According to HISS, arsenic substituting for a threefold-coordinated silicon atom bonded to three nitrogen atoms close to the interface of SiO2 on Si3N4 (2.0 Å into the amorphous Si3N4 from interface 1) (remark: one site in one model; not checked against measurements) has a passivation reaction energy (negative if exothermic) exchanging atoms with grey As and Si (Fermi level at mid-gap of amorphous Si3N4) of 0.86 eV.

According to HISS, a Si dangling bond (backed by three O) with As in place of the Si near the interface of SiO2 on Si(001) (3.1 Å into the amorphous SiO2 from interface 1) (remark: one site in one model; not checked against measurements) has a passivation reaction energy (negative if exothermic) exchanging atoms with grey As and Si (Fermi level at mid-gap of Si) of 1.80 eV.